DFT results

At the LDA level, Ga4Ge4TeS3 (Pm) shows a calculated electronic band gap of 0.22 eV.

According to HSE12+SOC, Hf1 N4 Nb1 Zr2 (Pmm2) has a calculated electronic band gap of 0.00 eV.

According to evGW@r2SCAN, silicon carbide (SiC) (P4₂/mnm) (-3% uniaxial deformation along [100]) has a calculated electronic band gap of 3.19 eV. Experiment gives unstrained SiC (hexagonal, P63mc) a band gap of 2.86 eV (single crystal, 300 K, indirect, optical absorption).

At the evGW@r2SCAN level, selenium oxydifluoride (SeOF₂) (Pca2₁) (external pressure of 4 GPa) shows a calculated electronic band gap of 6.92 eV.

At the r2SCAN0 level, NiAs-type magnesium sulphide shows a calculated electronic band gap of 5.60 eV.

At the LDA level, perovskite KZnF3 (Pm-3m) (at 5 GPa) shows a calculated electronic band gap of 3.87 eV.

At the LDA level, Al1 Ca1 Ga1 Zn2 (F222) shows a calculated electronic band gap of 0.00 eV.

According to HSE, Al1 O6 Sc1 Y2 (C2/m) has a calculated electronic band gap of 5.89 eV.

According to revM11, ordered Mg₀.₅Zn₀.₅O (P4/nmm) has a calculated electronic band gap of 9.87 eV. When Mg0.5Zn0.5O (alloy) is measured, the band gap is 4.5 eV (film).

At the LDA level, ordered InP₀.₅Sb₀.₅ (R3m) (external pressure of 1.5 GPa) shows a calculated electronic band gap of 0.00 eV.

At the LDA level, Au1 Ga1 Te2 (I4̄2d) shows a calculated electronic band gap of 0.00 eV.

At the r2SCAN+SOC level, Ta4 W1 (R3̄m) (-3% uniaxial deformation along [112̄0]) shows a calculated electronic band gap of 0.00 eV.

According to GGA-PBEsol, TaNiSi (P-62m) (on the lattice of ZrNiSi) has a calculated electronic band gap of 0.00 eV.

According to r2SCAN+SOC, Ag2 Ba1 Sb2 Sr1 (P3̄m1) (remark: doubtful: the gap is so narrow that the bands may be crossed or inverted) has a calculated electronic band gap of 0.12 eV.

At the MS0 level, As1 Br3 Sr3 (Pm3̄m) shows a calculated electronic band gap of 2.05 eV.

According to GW (G₀W₀@r2SCAN), ordered Zn₀.₄Hg₀.₆Te (I4̄m2) has a calculated electronic band gap of 0.70 eV.